Relaxed structures from a DFT study of Ga on Ge's site at the 90° Shockley partial in Ge (Fd-3m)

They can include metastable forms and reference structures, such as a clean host or a free molecule. Learned potentials proposed many of the starting structures, and made any amorphous part.

The defect in the dipole's cell (GaGe575, charge -1), relaxed in r2SCAN:
576
Lattice="19.6666 -19.7399 -0.006 21.9507 19.7399 -0.0039 0 0 16.0607" pbc="T T T"
Ge 17.183 -13.557 0.048
Ge 24.104 -13.556 0.039
Ge 19.494 -12.735 0.038
Ge 26.371 -12.687 0.027
Ge 12.453 -10.285 0.034
Ge 19.462 -10.273 -0.007
Ge 14.791 -9.449 -0.002
Ge 32.073 6.044 0.036
Ge 34.406 6.949 0.046
Ge 27.415 9.456 -0.003
Ge 29.752 10.298 0.035
Ge 15.836 12.7 0.032
Ge 22.711 12.746 0.04
Ge 18.103 13.57 0.043
Ge 25.023 13.568 0.049
Ge 21.936 -16.853 0.102
Ge 17.292 -16.018 0.098
Ge 7.796 -6.94 0.06
Ge 10.13 -6.039 0.051
Ge 10.118 -3.517 0.073
Ge 33.169 -3.018 0.111
Ge 5.273 -2.866 0.117
Ge 36.939 2.882 0.107
Ge 9.039 3.03 0.116
Ge 32.113 3.518 0.055
Ge 4.538 3.731 0.102
Ge 18.001 16.022 0.1
Ge 24.917 16.03 0.096
Ge 20.271 16.867 0.106
Ge 39.625 -0.411 0.198
Ge 2.583 0.425 0.205
Ge 4.938 -0.406 0.271
Ge 37.271 0.42 0.262
Ge 32.727 -0.64 0.539
Ge 9.485 0.652 0.549
Ge 30.349 -0.652 1.482
Ge 11.86 0.668 1.491
Ge 16.446 -0.414 1.762
Ge 23.403 -0.401 1.821
Ge 18.807 0.415 1.824
Ge 25.765 0.427 1.757
Ge 29.776 -10.222 1.933
Ge 32.088 -7.087 1.928
Ge 25.23 -6.985 1.937
Ge 20.664 -6.16 1.94
Ge 27.53 -6.179 1.913
Ge 20.777 -3.698 1.897
Ge 27.59 -3.74 1.871
Ge 13.728 -3.629 1.898
Ge 29.903 -3.033 1.857
Ge 16.131 -2.863 1.89
Ge 23.11 -2.854 1.884
Ge 19.098 2.867 1.887
Ge 26.08 2.876 1.885
Ge 12.306 3.05 1.862
Ge 28.486 3.637 1.885
Ge 21.43 3.709 1.898
Ge 14.619 3.755 1.875
Ge 14.678 6.195 1.917
Ge 21.544 6.172 1.94
Ge 16.979 6.998 1.94
Ge 23.875 6.997 1.95
Ge 10.12 7.103 1.935
Ge 12.433 10.238 1.939
Ge 22.955 -12.729 2.041
Ge 15.969 -10.272 2.011
Ge 22.917 -10.273 1.993
Ge 18.299 -9.453 1.996
Ge 11.288 -9.423 2.043
Ge 25.208 -9.43 1.979
Ge 18.334 -6.987 1.951
Ge 11.302 -6.913 2.046
Ge 34.36 -6.245 2.04
Ge 13.661 -6.114 1.959
Ge 28.548 6.123 1.953
Ge 7.85 6.259 2.047
Ge 30.909 6.918 2.035
Ge 17 9.444 1.983
Ge 30.918 9.429 2.041
Ge 23.908 9.463 1.996
Ge 19.291 10.286 1.995
Ge 26.238 10.28 2.009
Ge 19.252 12.742 2.044
Ge 18.483 -16.845 2.112
Ge 20.773 -16.016 2.102
Ge 13.667 -13.587 2.066
Ge 20.662 -13.559 2.052
Ge 15.993 -12.746 2.051
Ge 6.585 -6.141 2.072
Ge 34.298 -3.814 2.105
Ge 6.504 -3.666 2.111
Ge 36.52 -2.882 2.113
Ge 8.824 -2.766 2.12
Ge 33.378 2.782 2.114
Ge 5.688 2.898 2.12
Ge 35.701 3.676 2.101
Ge 7.91 3.827 2.111
Ge 26.212 12.754 2.051
Ge 21.545 13.572 2.054
Ge 21.436 16.029 2.104
Ge 23.727 16.859 2.112
Ge 1.47 -0.416 2.207
Ge 40.74 0.43 2.198
Ge 36.16 -0.429 2.296
Ge 6.048 0.446 2.302
Ge 8.428 -0.323 2.486
Ge 33.778 0.338 2.479
Ge 12.927 -0.311 3.574
Ge 29.286 0.324 3.568
Ge 26.885 -0.411 3.741
Ge 15.325 0.426 3.744
Ge 19.928 -0.417 3.837
Ge 22.282 0.43 3.835
Ge 28.629 -9.44 3.944
Ge 28.632 -7.022 3.925
Ge 30.947 -6.319 3.924
Ge 24.116 -6.143 3.94
Ge 30.95 -3.918 3.89
Ge 17.282 -3.697 3.904
Ge 24.222 -3.683 3.896
Ge 19.642 -2.872 3.9
Ge 26.54 -2.857 3.871
Ge 12.557 -2.761 3.897
Ge 29.651 2.776 3.891
Ge 15.668 2.872 3.874
Ge 22.567 2.884 3.9
Ge 17.986 3.697 3.898
Ge 24.929 3.708 3.901
Ge 11.257 3.934 3.895
Ge 18.092 6.156 3.942
Ge 11.262 6.336 3.93
Ge 13.577 7.037 3.929
Ge 13.579 9.456 3.949
Ge 26.371 -12.686 4.043
Ge 19.462 -10.273 4.009
Ge 26.339 -10.252 3.991
Ge 14.792 -9.449 4.015
Ge 21.773 -9.444 3.995
Ge 14.823 -6.964 3.971
Ge 21.806 -6.983 3.952
Ge 17.177 -6.164 3.954
Ge 25.032 6.175 3.952
Ge 20.403 6.996 3.953
Ge 27.387 6.971 3.968
Ge 20.434 9.456 3.997
Ge 27.414 9.457 4.012
Ge 15.87 10.266 3.996
Ge 22.746 10.284 4.009
Ge 29.754 10.29 4.048
Ge 15.837 12.7 4.048
Ge 21.94 -16.853 4.117
Ge 17.29 -16.019 4.11
Ge 17.183 -13.557 4.065
Ge 24.105 -13.556 4.055
Ge 19.495 -12.735 4.053
Ge 12.453 -10.283 4.051
Ge 7.797 -6.944 4.072
Ge 10.13 -6.041 4.066
Ge 10.117 -3.517 4.088
Ge 33.169 -3.015 4.125
Ge 5.273 -2.865 4.132
Ge 36.933 2.881 4.124
Ge 9.038 3.03 4.131
Ge 32.093 3.527 4.082
Ge 4.541 3.731 4.117
Ge 32.074 6.05 4.062
Ge 34.408 6.951 4.067
Ge 22.711 12.747 4.055
Ge 18.103 13.571 4.058
Ge 25.023 13.569 4.065
Ge 18 16.024 4.116
Ge 24.918 16.03 4.111
Ge 20.271 16.867 4.121
Ge 39.624 -0.41 4.212
Ge 2.584 0.426 4.22
Ge 4.938 -0.405 4.286
Ge 37.269 0.421 4.28
Ge 32.726 -0.637 4.559
Ge 9.485 0.652 4.565
Ge 30.349 -0.652 5.504
Ge 11.861 0.668 5.506
Ge 16.446 -0.414 5.776
Ge 23.403 -0.402 5.836
Ge 18.807 0.415 5.838
Ge 25.764 0.426 5.775
Ge 29.776 -10.222 5.949
Ge 32.088 -7.087 5.944
Ge 27.53 -6.179 5.928
Ge 20.777 -3.698 5.912
Ge 27.59 -3.74 5.887
Ge 13.728 -3.629 5.913
Ge 29.903 -3.034 5.873
Ge 16.131 -2.863 5.905
Ge 23.11 -2.854 5.9
Ge 19.098 2.867 5.9
Ge 26.079 2.876 5.903
Ge 12.306 3.05 5.878
Ge 28.485 3.637 5.914
Ge 21.431 3.71 5.91
Ge 14.619 3.755 5.891
Ge 14.678 6.195 5.932
Ge 15.969 -10.272 6.028
Ge 22.917 -10.273 6.008
Ge 18.299 -9.453 6.011
Ge 25.208 -9.43 5.994
Ge 18.334 -6.987 5.967
Ge 25.23 -6.985 5.952
Ge 20.664 -6.16 5.955
Ge 13.661 -6.114 5.975
Ge 28.547 6.123 5.972
Ge 21.544 6.172 5.955
Ge 16.979 6.998 5.955
Ge 23.876 6.997 5.966
Ge 10.12 7.103 5.95
Ge 17 9.444 5.998
Ge 23.908 9.463 6.011
Ge 12.433 10.238 5.954
Ge 19.292 10.286 6.01
Ge 26.239 10.281 6.025
Ge 18.485 -16.845 6.124
Ge 20.774 -16.016 6.115
Ge 13.667 -13.587 6.087
Ge 20.662 -13.559 6.068
Ge 15.993 -12.746 6.068
Ge 22.955 -12.729 6.056
Ge 11.288 -9.424 6.061
Ge 11.302 -6.913 6.061
Ge 34.359 -6.244 6.055
Ge 6.585 -6.141 6.085
Ge 34.297 -3.813 6.12
Ge 6.504 -3.667 6.125
Ge 36.519 -2.882 6.129
Ge 8.824 -2.766 6.136
Ge 33.378 2.782 6.127
Ge 5.688 2.898 6.136
Ge 35.702 3.677 6.119
Ge 7.909 3.827 6.128
Ge 7.85 6.259 6.062
Ge 30.908 6.918 6.063
Ge 30.918 9.43 6.058
Ge 19.252 12.742 6.058
Ge 26.212 12.754 6.066
Ge 21.545 13.572 6.069
Ge 21.436 16.029 6.119
Ge 23.727 16.859 6.127
Ge 1.47 -0.416 6.221
Ge 40.74 0.43 6.213
Ge 36.159 -0.429 6.313
Ge 6.048 0.447 6.318
Ge 8.428 -0.323 6.502
Ge 33.777 0.339 6.498
Ge 12.927 -0.31 7.589
Ge 29.286 0.329 7.589
Ge 26.886 -0.41 7.758
Ge 15.326 0.426 7.76
Ge 28.631 -7.022 7.94
Ge 30.946 -6.32 7.94
Ge 30.95 -3.919 7.907
Ge 17.282 -3.697 7.919
Ge 24.222 -3.684 7.911
Ge 19.642 -2.872 7.915
Ge 26.54 -2.856 7.887
Ge 12.558 -2.76 7.912
Ge 19.927 -0.417 7.851
Ge 22.28 0.429 7.85
Ge 29.657 2.78 7.917
Ge 15.669 2.872 7.889
Ge 22.564 2.884 7.913
Ge 17.988 3.697 7.913
Ge 24.923 3.707 7.916
Ge 11.257 3.934 7.911
Ge 11.262 6.336 7.946
Ge 13.577 7.037 7.944
Ge 19.462 -10.273 8.024
Ge 26.339 -10.253 8.007
Ge 14.791 -9.449 8.031
Ge 21.773 -9.444 8.011
Ge 28.629 -9.441 7.959
Ge 14.823 -6.965 7.987
Ge 21.806 -6.983 7.968
Ge 17.177 -6.164 7.969
Ge 24.116 -6.143 7.955
Ge 18.093 6.156 7.957
Ge 25.033 6.174 7.967
Ge 20.404 6.995 7.968
Ge 27.389 6.97 7.989
Ge 13.579 9.456 7.964
Ge 20.435 9.456 8.012
Ge 27.415 9.456 8.028
Ge 15.87 10.267 8.011
Ge 22.746 10.284 8.024
Ge 21.936 -16.853 8.133
Ge 17.294 -16.018 8.121
Ge 17.183 -13.557 8.083
Ge 24.104 -13.556 8.07
Ge 19.494 -12.735 8.069
Ge 26.371 -12.687 8.058
Ge 12.453 -10.286 8.069
Ge 7.797 -6.941 8.085
Ge 10.13 -6.04 8.082
Ge 10.118 -3.517 8.103
Ge 33.168 -3.015 8.14
Ge 5.273 -2.867 8.147
Ge 36.942 2.882 8.14
Ge 9.039 3.03 8.147
Ge 32.109 3.517 8.107
Ge 4.538 3.73 8.133
Ge 32.072 6.044 8.088
Ge 34.405 6.949 8.088
Ge 29.753 10.296 8.063
Ge 15.836 12.701 8.063
Ge 22.711 12.746 8.07
Ge 18.104 13.57 8.072
Ge 25.023 13.569 8.08
Ge 18.001 16.022 8.13
Ge 24.917 16.03 8.126
Ge 20.271 16.867 8.135
Ge 39.625 -0.411 8.226
Ge 2.582 0.425 8.236
Ge 4.937 -0.406 8.301
Ge 37.272 0.421 8.296
Ge 32.725 -0.638 8.58
Ge 9.485 0.652 8.58
Ge 30.345 -0.649 9.528
Ge 11.861 0.668 9.522
Ge 16.447 -0.413 9.792
Ge 25.761 0.426 9.791
Ge 27.529 -6.18 9.943
Ge 20.776 -3.698 9.927
Ge 27.59 -3.741 9.903
Ge 13.729 -3.628 9.928
Ge 29.902 -3.031 9.888
Ge 16.132 -2.862 9.921
Ge 23.108 -2.854 9.915
Ge 23.401 -0.402 9.85
Ge 18.808 0.415 9.854
Ge 19.1 2.867 9.916
Ge 26.075 2.877 9.912
Ge 12.307 3.049 9.893
Ge 28.475 3.627 9.94
Ge 21.433 3.709 9.927
Ge 14.62 3.755 9.906
Ge 14.679 6.195 9.947
Ge 15.969 -10.273 10.043
Ge 22.916 -10.274 10.024
Ge 29.775 -10.222 9.964
Ge 18.298 -9.453 10.026
Ge 25.207 -9.431 10.01
Ge 32.088 -7.087 9.959
Ge 18.334 -6.987 9.982
Ge 25.229 -6.985 9.968
Ge 20.664 -6.16 9.97
Ge 13.661 -6.113 9.99
Ge 28.555 6.117 9.988
Ge 21.545 6.172 9.97
Ge 16.98 6.998 9.97
Ge 23.876 6.996 9.981
Ge 10.12 7.103 9.966
Ge 17 9.444 10.013
Ge 23.909 9.463 10.026
Ge 12.433 10.239 9.969
Ge 19.292 10.286 10.025
Ge 26.24 10.28 10.041
Ge 18.478 -16.846 10.143
Ge 20.769 -16.017 10.132
Ge 13.663 -13.593 10.108
Ge 20.661 -13.56 10.083
Ge 15.987 -12.747 10.083
Ge 22.954 -12.73 10.071
Ge 11.286 -9.423 10.077
Ge 11.302 -6.913 10.076
Ge 34.359 -6.242 10.07
Ge 6.587 -6.143 10.101
Ge 34.297 -3.811 10.137
Ge 6.504 -3.668 10.141
Ge 36.522 -2.885 10.143
Ge 35.693 3.667 10.121
Ge 7.909 3.827 10.142
Ge 7.849 6.258 10.077
Ge 30.915 6.926 10.092
Ge 30.916 9.43 10.067
Ge 19.252 12.742 10.074
Ge 26.212 12.754 10.081
Ge 21.545 13.572 10.084
Ge 21.435 16.029 10.135
Ge 23.726 16.859 10.143
Ge 8.824 -2.767 10.151
Ge 1.468 -0.416 10.237
Ge 40.737 0.43 10.229
Ge 33.377 2.791 10.169
Ge 5.687 2.898 10.151
Ge 36.16 -0.436 10.326
Ge 6.048 0.446 10.332
Ge 8.428 -0.324 10.517
Ge 33.792 0.354 10.498
Ge 12.928 -0.311 11.604
Ge 29.262 0.339 11.604
Ge 26.88 -0.42 11.772
Ge 15.326 0.426 11.775
Ge 30.952 -3.916 11.921
Ge 17.283 -3.696 11.934
Ge 24.218 -3.687 11.926
Ge 19.643 -2.871 11.931
Ge 26.534 -2.861 11.901
Ge 12.558 -2.76 11.927
Ge 19.929 -0.416 11.867
Ge 22.282 0.43 11.866
Ge 29.677 2.773 11.916
Ge 15.67 2.872 11.904
Ge 22.567 2.884 11.93
Ge 17.988 3.697 11.928
Ge 24.928 3.706 11.932
Ge 11.257 3.934 11.926
Ge 19.461 -10.274 12.039
Ge 26.339 -10.253 12.022
Ge 14.792 -9.444 12.045
Ge 21.771 -9.445 12.026
Ge 28.628 -9.44 11.974
Ge 14.826 -6.961 12.001
Ge 21.804 -6.985 11.983
Ge 28.632 -7.021 11.955
Ge 30.947 -6.317 11.955
Ge 17.178 -6.161 11.984
Ge 24.114 -6.145 11.97
Ge 18.093 6.156 11.972
Ge 25.035 6.173 11.983
Ge 11.262 6.336 11.961
Ge 13.577 7.037 11.96
Ge 20.404 6.995 11.983
Ge 27.39 6.969 11.998
Ge 13.579 9.456 11.979
Ge 20.435 9.456 12.027
Ge 27.416 9.455 12.043
Ge 15.869 10.267 12.026
Ge 22.747 10.284 12.039
Ge 21.935 -16.853 12.148
Ge 17.28 -16.022 12.141
Ge 17.181 -13.559 12.096
Ge 24.104 -13.556 12.085
Ge 19.492 -12.737 12.084
Ge 26.37 -12.687 12.073
Ge 12.459 -10.284 12.082
Ge 7.798 -6.945 12.102
Ge 10.13 -6.041 12.097
Ge 10.118 -3.518 12.118
Ga 32.083 3.516 12.115
Ge 4.538 3.73 12.148
Ge 32.073 6.018 12.095
Ge 34.384 6.957 12.097
Ge 29.756 10.291 12.079
Ge 15.836 12.701 12.078
Ge 22.711 12.746 12.085
Ge 18.104 13.569 12.088
Ge 25.023 13.568 12.095
Ge 18.001 16.021 12.146
Ge 24.917 16.03 12.141
Ge 33.169 -3.006 12.155
Ge 5.273 -2.867 12.162
Ge 39.621 -0.41 12.243
Ge 36.922 2.883 12.157
Ge 9.039 3.03 12.162
Ge 20.27 16.868 12.151
Ge 4.937 -0.407 12.316
Ge 2.582 0.425 12.25
Ge 37.266 0.422 12.311
Ge 32.737 -0.624 12.585
Ge 9.485 0.652 12.595
Ge 30.351 -0.647 13.521
Ge 11.861 0.668 13.537
Ge 16.447 -0.413 13.807
Ge 25.761 0.427 13.803
Ge 20.776 -3.698 13.943
Ge 27.591 -3.739 13.916
Ge 13.729 -3.628 13.943
Ge 29.903 -3.027 13.902
Ge 16.132 -2.862 13.936
Ge 23.108 -2.854 13.93
Ge 23.402 -0.402 13.868
Ge 18.808 0.415 13.869
Ge 19.1 2.867 13.932
Ge 26.075 2.877 13.938
Ge 12.306 3.05 13.908
Ge 28.476 3.627 13.915
Ge 21.433 3.709 13.942
Ge 14.62 3.755 13.921
Ge 22.916 -10.274 14.039
Ge 29.775 -10.222 13.979
Ge 18.297 -9.454 14.041
Ge 25.207 -9.43 14.025
Ge 32.088 -7.087 13.974
Ge 18.334 -6.988 13.997
Ge 25.23 -6.985 13.982
Ge 20.664 -6.16 13.986
Ge 27.53 -6.179 13.959
Ge 13.661 -6.113 14.004
Ge 28.555 6.116 13.999
Ge 14.679 6.195 13.962
Ge 21.545 6.172 13.986
Ge 16.98 6.998 13.985
Ge 23.876 6.996 13.995
Ge 10.12 7.103 13.98
Ge 17 9.444 14.028
Ge 23.909 9.462 14.041
Ge 12.433 10.239 13.984
Ge 19.292 10.286 14.041
Ge 20.769 -16.017 14.147
Ge 13.662 -13.594 14.106
Ge 20.661 -13.56 14.097
Ge 15.986 -12.748 14.096
Ge 22.954 -12.729 14.086
Ge 15.969 -10.273 14.056
Ge 11.286 -9.423 14.088
Ge 11.303 -6.913 14.092
Ge 34.359 -6.243 14.085
Ge 6.587 -6.143 14.116
Ge 34.297 -3.811 14.149
Ge 33.372 2.773 14.129
Ge 7.849 6.258 14.092
Ge 30.914 6.931 14.07
Ge 30.915 9.434 14.094
Ge 26.24 10.28 14.055
Ge 19.252 12.741 14.089
Ge 26.212 12.754 14.096
Ge 21.545 13.572 14.099
Ge 21.435 16.029 14.15
Ge 18.478 -16.845 14.156
Ge 6.504 -3.668 14.156
Ge 36.521 -2.884 14.159
Ge 8.824 -2.767 14.166
Ge 40.737 0.43 14.244
Ge 5.687 2.898 14.166
Ge 35.686 3.666 14.16
Ge 7.909 3.827 14.157
Ge 23.727 16.859 14.158
Ge 1.468 -0.416 14.252
Ge 36.156 -0.435 14.343
Ge 6.048 0.446 14.347
Ge 8.428 -0.324 14.532
Ge 33.785 0.349 14.532
Ge 12.928 -0.31 15.62
Ge 29.288 0.33 15.609
Ge 26.887 -0.409 15.784
Ge 15.326 0.426 15.79
Ge 30.95 -3.918 15.934
Ge 17.282 -3.697 15.95
Ge 24.222 -3.683 15.941
Ge 19.642 -2.872 15.946
Ge 26.54 -2.855 15.915
Ge 12.558 -2.76 15.943
Ge 19.927 -0.417 15.883
Ge 22.28 0.429 15.881
Ge 29.659 2.782 15.924
Ge 15.669 2.872 15.92
Ge 22.564 2.884 15.948
Ge 17.988 3.697 15.943
Ge 24.922 3.707 15.948
Ge 11.257 3.934 15.941
Ge 26.339 -10.253 16.037
Ge 21.773 -9.444 16.041
Ge 28.629 -9.441 15.989
Ge 14.824 -6.965 16.016
Ge 21.806 -6.983 15.998
Ge 28.631 -7.022 15.97
Ge 30.946 -6.319 15.969
Ge 17.177 -6.164 15.999
Ge 24.116 -6.143 15.985
Ge 18.093 6.157 15.988
Ge 25.033 6.174 15.998
Ge 11.262 6.336 15.976
Ge 13.577 7.037 15.975
Ge 20.404 6.995 15.998
Ge 27.389 6.97 16.007
Ge 13.579 9.456 15.994
Ge 20.435 9.456 16.043
Ge 15.87 10.267 16.041
Ge 22.746 10.284 16.054
